DFT results

ordered SrSbO2Br0.5Cl0.5 [Pm, monoclinic] | MACE-MPA-0 (machine-learned potential) | volume: 22.3 Å³/atom
Co3Fe4Ni3 [Pm, monoclinic] | MS-PBEl | density of states within about 0.4 eV of the Fermi level: 0.846 states/eV per atom | spin polarisation near the Fermi level: -62.38 % | largest spin moment on one atom: 2.795 μB
F3PdTl [Pm-3m, cubic] | rev-vdW-DF2 | density of states within about 0.4 eV of the Fermi level: 0.275 states/eV per atom
Mo4W5(100) surface [I4/mmm, tetragonal], 14.1 Å thick | DFT-HSE06 | density of states within about 0.2 eV of the Fermi level: 0.633 states/eV per atom
RbCuFCl2 [I4/mcm], (100) surface, 10.9 Å film | HSE12s (remark: doubtful: it includes the strain energy of another functional's geometry) | surface energy: 0.17 J/m2
Mg2PtSn [P63/mmc], (0001) surface, 16.9 Å film | DFT-PBEsol | calculated band gap: 0.00 eV
Hf2Al [I4/mcm], Si substituting for Al, 12.5% Si | DFT-PBEsol | density of states within about 0.4 eV of the Fermi level: 1.035 states/eV per atom
Au3Mg2Ti [P4/mmm, tetragonal] | DFT-r2SCAN | net moment: 0.19 μB/atom